Simulation summary

monoclinic tungsten(IV) chloride (WCl4) (space group C2/m, monoclinic) by vdW-DF2 => spin moment at the W site 0.00 μB